Calculated properties

Q: What does ωB97X-V give for an intermediate in the gas-phase formation of MoH(O)F3 and Al(CH3)2F from MoOF4 and AlH(CH3)2 via ligand exchange (singlet spin state, old bonds retained alongside the new)?
A: The Mo-Al distance (additional bond between the two reactants) is 3.08 Å, the Mo-Al Mayer bond order (additional bond between the two reactants) is 0.13 and the total Hirshfeld charge on the first reactant's atoms is -0.10 e.